Task: estimate the r2SCAN result for Ag substituting for Ta in amorphous TaB₂ (mean value over the sites sampled) (remark: not checked against measurements; a learned potential made the glass).
Answer: site-substitution energy against elemental bulk Ag and Ta 3.33 eV

Q: What does r2SCAN give for an N dangling bond (backed by three Ga) with S in place of the N near the interface of Al2SiO5 on GaN(0001) (depth 1.2 Å in the GaN, N-polar (000-1) face against Al₂SiO₅, interface 2) (remark: one site in one model; not checked against measurements)?
A: The passivation reaction energy (negative if exothermic) exchanging atoms with orthorhombic S8 and N2 molecules (Fermi level at mid-gap of GaN) is -1.57 eV.